Simulation summary

Compound, Symmetry, Functional, Result
trigonal ZrTi3Mn6Co2, P3m1, r2SCAN meta-GGA, shear modulus of elasticity 76 GPa; Young's modulus 185 GPa
orthorhombic MgOs2O6, Pbcn, HSE06 hybrid DFT, calculated lowest direct bandgap 1.85 eV
triclinic Cu2PtRuO5, P-1, r2SCAN meta-GGA, magnetic moment 0.00 μB/atom
hexagonal ScCo2BeB2, P6/mmm, r2SCAN meta-GGA, volumetric mass density 5.51 g cm⁻³; ΔE vs. competing phases 174 meV per atom; crystal binding energy relative to isolated atoms 5.29 eV/atom; total DOS at the Fermi energy 0.53 per eV per atom